DFT results

With r²SCAN+rVV10, we obtain for Cs2Zn2S3 (C2/m) a ΔE(VB1–VB2) of 0.47 eV.
With r²SCAN+rVV10, we obtain for Ca4As2Se (Fd-3m) a ΔE(VB1–VB2) of 0.00 eV.
With r²SCAN+rVV10, we obtain for Cs2SrBr2Cl2 (I4/mmm) a ΔE(VB1–VB2) of 0.00 eV.
Calculations on NbO₄RbSr (P2₁/m) with r2SCAN yield a ΔE(VB1–VB2) of 0.11 eV.